Calculations on Be₄BP (100) [Pnma] with r²SCAN yield a surface energy of 1.2 J/m2.